Simulation summary

formula & space group & case & method & remark & result \\
\hline
amorphous multicomponent oxide with In, Ga and Zn cations in a mole ratio of 4:1:1 & - & 48 In atoms, pristine structure from quench run 3 & r²SCAN & not checked against measurements; a learned potential made the glass & mean initial-state 1s binding energy of the 17 In atoms bound to 5 O minus that of all In atoms 0.04 eV; mean initial-state 1s binding energy of the 29 In atoms bound to 6 O minus that of all In atoms -0.05 eV \\
Ta$_{3}$O$_{8}$ & Pmma & - & optB88-vdW//rev-vdW-DF2 & not checked against measurements; open d shells are described poorly without a U & harmonic formation enthalpy at 298 K relative to solid Ta and gaseous O$_{2}$ at 1 bar -2.875 eV atom⁻¹ \\
an isolated pair of neutral Na and Lu atoms & - & lowest electronic state found, head-on collision, by centre-of-mass energy & scalar-relativistic ωB97M-V & not checked against measurements & classical turning point at 1 eV 2.427 Å; classical turning point at 3 eV 2.014 Å; classical turning point at 10 eV 1.603 Å; classical turning point at 30 eV 1.291 Å; classical turning point at 100 eV 0.977 Å; classical turning point at 300 eV 0.732 Å \\
fcc Rh(111)/Al(111) bimetal junction with fcc Al & - & listed bottom to top, strain ≤ 2.6%, close-packed rows parallel & r2SCAN + Landauer transport & this method missed its lab check; an idealized interface; it has moments that may be an artifact & resistance-area product 0.641 fΩ m²; mean electron reflection probability for incidence from the lower Rh 61.9 %; mean electron reflectance for downward incidence from the upper Al 43.8 %; area-normalised Landauer conductance, G/A 0.8249 ×10¹⁵ S/m² \\